{"compound": "Ge₅Si", "space_group": "C2/m", "method": "PBEsol", "remark": "doubtful: the gap is so narrow that the bands may be inverted", "mean electron effective mass [m_e]": 0.03}
{"compound": "K₃NbSe₂Te₂", "space_group": "Fmm2", "method": "r2SCAN+D3(BJ)", "mean electron effective mass [m_e]": 1.02}
{"compound": "SnGeS₂Se₂", "space_group": "P2₁/m", "system": "atomically thin sheet, layer count 2", "method": "HISS", "remark": "doubtful", "mean electron effective mass [m_e]": 0.30}
{"compound": "BaTiV₂O₈", "space_group": "C2/m", "method": "r²SCAN", "mean electron effective mass [m_e]": 1.12}